Computed values

| Crystal | Symmetry | Method | Largest atom-resolved magnetic moment [μB] | Saturation magnetic polarisation Js [T] | Energy gain of the FM state over the most stable alternative spin configuration [meV per magnetic atom] |
|---|---|---|---|---|---|
| CaFeNbO6Sr | C2/c, #15 | DFT (r2SCAN) | 3.84 | 0.00 | -185 |